Simulation summary

HSE06 run on CaMg2Al2Se6 (P1) (remark: doubtful: the cell and its end members may not have kept one structure) finished: mixing energy relative to Mg3Al2Se6 and Ca3Al2Se6 in the R3 structure = 14.89 meV/atom